tetragonal BaSr2BiI2Br [P4/mmm, tetragonal] | r2SCAN | bulk modulus 24 GPa
rhombohedral Mg11GeSe8S4 [R-3m, rhombohedral] | r2SCAN | bulk modulus 70 GPa